Simulation summary

formula  symmetry  system  functional  result
K4NiCr2O6  #12  -  PBE+U  cell length a 9.200 Å; cell length b 6.295 Å; lattice constant c 8.112 Å; ∠(a, c) of the conventional cell 92.10 °
LaYAl2O6  R32  -  DFT-PBE  cell length a 5.370 Å; lattice constant c 13.02 Å; crystal density 5.790 g/cc; average nearest-neighbor distance ⟨dNN⟩ 2.005 Å
ScNbO4  P-4m2  at 20 GPa  DFT-PBE  cell length a 3.434 Å; lattice constant c 5.010 Å; crystal density 5.673 g/cc; average nearest-neighbor distance ⟨dNN⟩ 1.997 Å; d_min(Sc–first shell) 2.027 Å; distance from scandium to the furthest atom in its first coordination sphere 2.027 Å
FeCo3  Pmmm  -  DFT-PBEsol  cell length a 2.468 Å; cell length b 3.474 Å; lattice constant c 4.934 Å; crystal density 9.131 g/cc; average nearest-neighbor distance ⟨dNN⟩ 2.441 Å; d_min(Fe–first shell) 2.467 Å
ZrWS4  #10  -  rev-vdW-DF2  cell length a 5.818 Å; cell length b 3.395 Å; lattice constant c 5.911 Å; crystal density 5.735 g/cc; average nearest-neighbor distance ⟨dNN⟩ 2.462 Å; ∠(a, c) of the conventional cell 90.23 °
Mn2HgCd  #225  uniaxially strained by -2.4% along [111]  DFT-PBE  cell length a 6.552 Å; crystal density 9.991 g/cc; average nearest-neighbor distance ⟨dNN⟩ 2.784 Å; d_min(Mn–first shell) 2.784 Å; distance from manganese to the furthest atom in its first coordination sphere 2.855 Å; average strain perpendicular to the loading direction 0.404 %
Sn2PtS5Se  #8  -  PBE+D3(BJ)  cell length a 18.94 Å; cell length b 3.678 Å; lattice constant c 5.546 Å; crystal density 5.777 g/cc; average nearest-neighbor distance ⟨dNN⟩ 2.476 Å; ∠(a, c) of the conventional cell 90.75 °
PtCoOSe  R3m  -1.5% uniaxial strain along [11-20]  DFT-PBE  cell length a 3.144 Å; lattice constant c 20.04 Å; crystal density 10.25 g/cc; average nearest-neighbor distance ⟨dNN⟩ 2.073 Å; d_min(Co–first shell) 2.052 Å; distance from cobalt to the furthest atom in its first coordination sphere 2.246 Å
BaPbTi2O6  Pm  -1% biaxial strain in the (001) plane  DFT-PBEsol  cell length a 3.903 Å; cell length b 5.571 Å; lattice constant c 5.710 Å; crystal density 7.173 g/cc; average nearest-neighbor distance ⟨dNN⟩ 2.030 Å; d_min(Pb–first shell) 2.479 Å
Ta2WC3  #12  +0.5% (001) biaxial strain  DFT-PBEsol  cell length a 13.64 Å; cell length b 3.136 Å; lattice constant c 6.204 Å; crystal density 14.96 g/cc; average nearest-neighbor distance ⟨dNN⟩ 2.199 Å; d_min(C–first shell) 2.193 Å
KCo2SbAs  I4mm  -1.5% uniaxial strain along [001]  DFT-PBEsol  cell length a 3.803 Å; lattice constant c 14.06 Å; crystal density 5.774 g/cc; average nearest-neighbor distance ⟨dNN⟩ 2.521 Å; d_min(Sb–first shell) 2.468 Å; distance from antimony to the furthest atom in its first coordination sphere 2.468 Å
WHfS4  #187  +1.6% (0001) biaxial strain  rev-vdW-DF2  cell length a 3.390 Å; lattice constant c 12.23 Å; crystal density 6.694 g/cc; average nearest-neighbor distance ⟨dNN⟩ 2.498 Å; d_min(W–first shell) 2.469 Å; distance from tungsten to the furthest atom in its first coordination sphere 2.469 Å
Ti2Au  I4/mmm  at 1.5 GPa  DFT-PBEsol  cell length a 2.985 Å; lattice constant c 11.08 Å; crystal density 9.841 g/cc; average nearest-neighbor distance ⟨dNN⟩ 2.793 Å; average distance from the Au site to its 12 nearest neighbors 2.873 Å
LaCeBr6  #174  uniaxially strained by +1.5% along [0001]  DFT-PBE  cell length a 8.122 Å; lattice constant c 4.477 Å; crystal density 4.925 g/cc; average nearest-neighbor distance ⟨dNN⟩ 3.089 Å; d_min(La–first shell) 3.098 Å; distance from lanthanum to the furthest atom in its first coordination sphere 3.226 Å
Mg3SeTe2  #44  -  DFT-r2SCAN  cell length a 4.446 Å; cell length b 13.35 Å; lattice constant c 6.267 Å; crystal density 3.634 g/cc; average nearest-neighbor distance ⟨dNN⟩ 2.653 Å; d_min(Te–first shell) 2.778 Å
Mo3ReS7Te  #8  -  PBE+D3(BJ)  cell length a 25.44 Å; cell length b 3.155 Å; lattice constant c 5.495 Å; crystal density 6.369 g/cc; average nearest-neighbor distance ⟨dNN⟩ 2.420 Å; ∠(a, c) of the conventional cell 102.4 °
Ba2CuTeSe6  #87  under an applied pressure of 1.5 GPa  DFT-r2SCAN  cell length a 6.701 Å; lattice constant c 12.39 Å; crystal density 5.610 g/cc; average nearest-neighbor distance ⟨dNN⟩ 2.698 Å; d_min(Cu–first shell) 2.373 Å; distance from copper to the furthest atom in its first coordination sphere 2.373 Å
SrCaRu2O6  I-42m  -  DFT-PBEsol  cell length a 5.427 Å; lattice constant c 7.870 Å; crystal density 6.101 g/cc; average nearest-neighbor distance ⟨dNN⟩ 2.067 Å
AlB5N3P3  #8  -0.8% (001) biaxial strain  PBE+D3(BJ)  cell length a 12.70 Å; cell length b 2.905 Å; lattice constant c 9.010 Å; crystal density 2.553 g/cc; average nearest-neighbor distance ⟨dNN⟩ 1.608 Å; d_min(B–first shell) 1.395 Å
Cs2AgGaF6  #225  -  DFT-PBEsol  cell length a 8.752 Å; crystal density 5.522 g/cc; average nearest-neighbor distance ⟨dNN⟩ 2.212 Å
Mn3CoCu2Al6  P4/mmm  at 20 GPa  DFT-PBEsol  cell length a 2.747 Å; lattice constant c 17.84 Å; crystal density 6.322 g/cc; average nearest-neighbor distance ⟨dNN⟩ 2.435 Å; d_min(Al–first shell) 2.381 Å; distance from aluminum to the furthest atom in its first coordination sphere 2.752 Å
TaWMo2Se8  #25  -  PBE+D3(BJ)  cell length a 3.318 Å; cell length b 12.62 Å; lattice constant c 5.754 Å; crystal density 8.189 g/cc; average nearest-neighbor distance ⟨dNN⟩ 2.541 Å; d_min(Ta–first shell) 2.565 Å
lutetium niobate  #115  under an applied pressure of 4 GPa  DFT-PBEsol  cell length a 3.518 Å; lattice constant c 5.251 Å; crystal density 8.479 g/cc; average nearest-neighbor distance ⟨dNN⟩ 2.061 Å
BaSrRu2O6  Amm2  -  DFT-PBEsol  cell length a 7.461 Å; cell length b 3.247 Å; lattice constant c 10.32 Å; crystal density 6.946 g/cc; average nearest-neighbor distance ⟨dNN⟩ 2.109 Å; d_min(Ru–first shell) 1.933 Å